First-principles data

YSb2O4Cl (P4/mmm) by r2SCAN meta-GGA => mean electron effective mass 0.28 m_e